DFT results

| Crystal | Symmetry | Functional | Reciprocal of the direction-averaged inverse hole effective mass [m₀] |
|---|---|---|---|
| ZrO2 (zirconia) | Pca2_1 | rev-vdW-DF2 | 1.922 |